Calculated properties

Crystal & System & Theory & Remark & Result \\
\hline
amorphous Hf2Si2O5N2 & reaction Si-N + H2 → Si-H + H-N of one molecule with one Si-N bond, at one 1.74 Å bond picked as typical, with the attacked Si bonded to 1 O and 3 N, and the leaving N to 2 Si and 1 Hf at angles of 91° and 138° to the bond, with the molecule beside it, before it reacts & r²SCAN+rVV10 & a learned potential made the glass & Si–N distance (attacked atom to leaving atom) 1.74 Å; d(Si–H) between the attacked atom and the attacking atom from the molecule 3.62 Å; distance of the transferred hydrogen from the incoming molecule's attacking hydrogen 0.76 Å; interatomic distance between the departing N and the migrating H 2.82 Å \\
amorphous phase of Si4O5N2 & reaction Si-N + HCl → Si-Cl + H-N of one molecule with one Si-N bond, at one 1.75 Å bond picked for a low transition state, with the attacked Si bonded to 2 O and 2 N, and the leaving N to 3 Si at angles of 115° and 129° to the bond, at the transition state & r²SCAN+rVV10 & a learned potential made the glass; the attacked bond doesn't fully break & Si–N distance (attacked atom to leaving atom) 1.85 Å; distance of the molecule's chlorine atom from the attacked silicon atom 2.92 Å; d(Cl_molecule–H_transferred) 1.72 Å; interatomic distance between the departing N and the migrating H 1.16 Å \\